Simulation summary

formula, space group, functional, volume [Å³/atom]
hexagonal GeRhTi, #194, r2SCAN, 14.6
monoclinic Fe3Ga3HfIrRh2Ti2, #8, r2SCAN, 13.5
monoclinic AlIn2Pt2, #8, r2SCAN, 18.9
AuCu2Sn4, R-3m, PET-OMat-S (machine-learned potential), 22.0